Simulation summary

orthorhombic NbTi (space group Pmm2)
functional: HSE06
remark: doubtful: it relaxed to a cell whose proportions differ from the given one's by over 8%
density of states N(E) averaged over approximately E_F ± 0.2 eV: 0.998 states/eV per atom

tetragonal Ga2Co5Fe (space group I4/mmm), +2% uniaxial strain along [100], other dimensions held
functional: PBEsol
density of states N(E) averaged over approximately E_F ± 0.2 eV: 0.931 states/eV per atom
spin polarization P close to the Fermi level: -56.70 %
max. atomic spin moment m_s: 2.718 μB
applied uniaxial stress (σ > 0 for tension): 6.442 GPa

monoclinic GaAlZn8 (space group C2/m)
functional: r²SCAN
density of states N(E) averaged over approximately E_F ± 0.2 eV: 0.276 states/eV per atom

orthorhombic Pt2Zr (space group Immm)
functional: SOGGA
density of states N(E) averaged over approximately E_F ± 0.2 eV: 0.623 states/eV per atom
mean carrier speed at the Fermi energy: 3.734 10⁵ m/s

rhombohedral Sn3Pd4Hf (space group R-3m)
functional: LDA
density of states N(E) averaged over approximately E_F ± 0.2 eV: 0.441 states/eV per atom

C11b AlCr2 (space group I4/mmm), -1% uniaxial strain along [100]
functional: HSE06
density of states N(E) averaged over approximately E_F ± 0.2 eV: 0.469 states/eV per atom
mean carrier speed at the Fermi energy: 4.869 10⁵ m/s

tetragonal Pt2MnSc (space group P4/mmm), -2.4% biaxial strain in the (001) plane
functional: r²SCAN
density of states N(E) averaged over approximately E_F ± 0.2 eV: 0.259 states/eV per atom
mean carrier speed at the Fermi energy: 6.162 10⁵ m/s
spin polarization P close to the Fermi level: -60.84 %
max. atomic spin moment m_s: 3.951 μB

cubic AlPt7 (space group Fm-3m), +3% uniaxial strain along [111]
functional: PBEsol
remark: doubtful: the average over energy may be far from the value at the Fermi level itself, and can even change the other way
density of states N(E) averaged over approximately E_F ± 0.2 eV: 1.069 states/eV per atom

tetragonal CuRuMo (space group I4mm)
functional: r²SCAN+SOC
density of states N(E) averaged over approximately E_F ± 0.2 eV: 0.892 states/eV per atom

tetragonal Ga5RhU (space group P4/mmm)
functional: LDA
density of states N(E) averaged over approximately E_F ± 0.2 eV: 0.643 states/eV per atom

monoclinic Ru3Ta2 (space group C2/m)
functional: PBEsol
density of states N(E) averaged over approximately E_F ± 0.2 eV: 0.957 states/eV per atom

monoclinic NiCa2N2 (space group C2/m)
functional: vdW-DF3-opt1
density of states N(E) averaged over approximately E_F ± 0.2 eV: 0.367 states/eV per atom

tetragonal ZnCdAu2 (space group P4/mmm), started as Cmmm
functional: MS1
density of states N(E) averaged over approximately E_F ± 0.2 eV: 0.226 states/eV per atom

BeHg3STe3 (space group Pmm2)
functional: PBEsol
density of states N(E) averaged over approximately E_F ± 0.2 eV: 0.025 states/eV per atom

tetragonal IrFe6Nb (space group P4/mmm)
functional: WC
density of states N(E) averaged over approximately E_F ± 0.2 eV: 0.844 states/eV per atom
spin polarization P close to the Fermi level: -8.05 %
max. atomic spin moment m_s: 2.577 μB
orbital part of the moment on the most strongly magnetic element: 0.079 μB

Rh5Sn3 (space group Cmmm), -3.6% biaxial strain in the (001) plane, other dimensions held
functional: WC
density of states N(E) averaged over approximately E_F ± 0.2 eV: 0.565 states/eV per atom

In2PbFeCl6 (space group R-3)
functional: PBEsol+SOC
density of states N(E) averaged over approximately E_F ± 0.2 eV: 0.752 states/eV per atom
max. atomic spin moment m_s: 3.408 μB
largest single-atom μ_orb (magnitude): 0.234 μB

Sr2CuNi3P4 (space group P-4m2)
functional: r²SCAN
density of states N(E) averaged over approximately E_F ± 0.2 eV: 0.470 states/eV per atom

tetragonal Al3Mo2 (space group I4/mmm)
functional: TM
density of states N(E) averaged over approximately E_F ± 0.2 eV: 0.528 states/eV per atom

hexagonal GaNiHf4N2 (space group P-6m2), on the lattice of Hf4ZnGaN2
functional: optB88-vdW
density of states N(E) averaged over approximately E_F ± 0.2 eV: 0.620 states/eV per atom

Hf2TiRu (space group P4/mmm)
functional: WC
density of states N(E) averaged over approximately E_F ± 0.2 eV: 1.315 states/eV per atom
mean carrier speed at the Fermi energy: 2.865 10⁵ m/s

tetragonal Pb2Mn2Ba (space group I4/mmm), on the lattice of BaMn2Sn2
functional: vdW-DF-cx
density of states N(E) averaged over approximately E_F ± 0.2 eV: 0.372 states/eV per atom
max. atomic spin moment m_s: 3.498 μB

tetragonal AgAu4 (space group I4/m)
functional: optB88-vdW+SOC
density of states N(E) averaged over approximately E_F ± 0.2 eV: 0.284 states/eV per atom

tetragonal Al3CuCo2 (space group P4/mmm), +0.75% biaxial strain in the (100) plane
functional: r²SCAN
density of states N(E) averaged over approximately E_F ± 0.2 eV: 0.377 states/eV per atom
strain energy: 1.222 meV/atom
avg. in-plane stress (+ = tension): 2.167 GPa